Simulation summary

DD-r²SCAN predicts that interstitial Ru in α-Al2O3 in R-3c (net spin 2 μB at charge 0 and 1 μB at charge -1) (remark: the spin is unsure; a lower electronic state was found; one charge is never the lowest (negative U); from an extrapolated curve; such values missed their lab check) has a Franck–Condon shift dFC in charge state -1, from the geometry of charge state 0 of 3.37 eV.
DFT-r2SCAN gives a vacancy on the O sublattice paired with a vacancy on the O sublattice in β-Ga2O3 (O sites: CN = 3 to Ga, d_avg = 1.91 Å, and CN = 3 to Ga, d_avg = 1.87 Å, M = 1 μB (q = +1), 0 μB (q = 0), metastable at q = 0) (remark: one charge is never the lowest (negative U); such values missed their lab check) a Franck–Condon shift dFC in charge state +1, from the geometry of charge state 0 of 1.08 eV, a Huang–Rhys factor S for relaxation in charge state +1 from the geometry of charge state 0 of 41, an effective phonon energy at charge +1, +1/0 configuration coordinate of 21 meV, a Franck–Condon shift dFC in charge state 0, from the geometry of charge state +1 of 1.04 eV, a Huang–Rhys factor S for relaxation in charge state 0 from the geometry of charge state +1 of 37 and an effective phonon energy at charge 0, +1/0 configuration coordinate of 22 meV.
DFT-r2SCAN gives Nb on Ga's site in CuAu-I ordered InGaAs2 in P-4m2 (net spin 1 μB at charge +1 and 2 μB at charge 0) (remark: such values missed their lab check) a Franck–Condon shift dFC in charge state +1, from the geometry of charge state 0 of 0.10 eV, a Huang–Rhys factor S for relaxation in charge state +1 from the geometry of charge state 0 of 4.8, an effective phonon energy at charge +1, +1/0 configuration coordinate of 20 meV, a Franck–Condon shift dFC in charge state 0, from the geometry of charge state +1 of 0.10 eV, a Huang–Rhys factor S for relaxation in charge state 0 from the geometry of charge state +1 of 4.7 and an effective phonon energy at charge 0, +1/0 configuration coordinate of 20 meV.
HISS gives the H interstitial paired with substitutional Ag in Si (net spin moment: 2 μB for charge 0, 1 μB for charge -1) (remark: the spin is unsure; such values missed their lab check) a Franck–Condon shift dFC in charge state 0, from the geometry of charge state -1 of 0.17 eV, a Huang–Rhys factor S for relaxation in charge state 0 from the geometry of charge state -1 of 11, an effective phonon energy at charge 0, 0/-1 configuration coordinate of 15 meV, a Franck–Condon shift dFC in charge state -1, from the geometry of charge state 0 of 0.14 eV, a Huang–Rhys factor S for relaxation in charge state -1 from the geometry of charge state 0 of 11 and an effective phonon energy at charge -1, 0/-1 configuration coordinate of 13 meV.